Simulation summary

Ca2YAu (P4mm), 197Au Mössbauer effect; r²SCAN; quadrupole splitting ΔEQ of Au -0.47 mm/s; electric field gradient Vzz at Au -4.46 ×10²¹ V/m²; electric field gradient asymmetry η at the gold nucleus 0.00
IrSn2 (Fm-3m); LAK; E_form -0.23 eV/atom